First-principles data

## 2H-WS2 in P63/mmc, C on S's site next to Mo on W's site, 2H polytype, at the measured lattice, charge 0, Cs symmetry
GGA-PBEsol results
average C–W bond length over 2 bonds to the defect C: 2.018 angstrom